Simulation summary

Formula & Symmetry & System & Functional & Result & experiment \\
\hline
Sc3Pd7 (100) & C2/m & 21.1 Å film & HSE06 & theoretical energy gap 0.00 eV & - \\
Al2CS & I-42d & (110) surface, 8.9 Å film & PBEsol & surface energy γ 1.61 J m⁻² & - \\
Sb4Te3SeBr4 & P3m1 & - & optB86b-vdW & heat of formation -0.52 eV/atom & - \\
SnSi2Ge3 & Cc & lead dopant on a tin site, 1 in 6 & HSE06 & theoretical max. energy gap near EF 0.887 eV; theoretical ε(lowest unoccupied) − ε(highest occupied) 0.887 eV & - \\
nickel metavanadate (NiV2O6) & C2/c & (001) facet, 8.0 Å film & r²SCAN & ionization potential (IP) 7.94 eV & - \\
CuGaOS (001) & P21/c & 14.7 Å film & r²SCAN & ionization potential (IP) 5.03 eV & - \\
ordered LaPd2Ga1.5Al0.5 & C222 & copper dopant on a palladium site (site 1 of 3), 1 in 12 & r²SCAN & ΔE_sub 0.99 eV & - \\
ordered W0.25Mo0.75C & Pmn21 & neutral missing molybdenum atom (site 3 of 3), 32-atom cell, from the pure elements & r²SCAN & defect formation enthalpy ΔHf 5.94 eV & - \\
K2Ag2TiS4 & C222 & neutral O interstitial, 36-atom cell & DD-RSH-CAM & theoretical max. energy gap near EF 3.395 eV; theoretical ε(lowest unoccupied) − ε(highest occupied) 3.395 eV & - \\
CuZnAs (110) & F-43m & 4.1 Å film & r2SCAN+rVV10 & ionization potential (IP) 3.86 eV & - \\
Ag2CdGeS4 & Pmn21 & vanadium dopant on a silver site, 1 in 8 & r²SCAN & total magnetization of the cell 3.926 μ_B; maximum local spin moment 2.606 μ_B & - \\
magnesium nitride (Mg3N2) & Ia-3 & - & DD-r2SCANH & theoretical max. energy gap near EF 3.540 eV; theoretical ε(lowest unoccupied) − ε(highest occupied) 3.540 eV & band gap 2.8 eV (anti-bixbyite) \\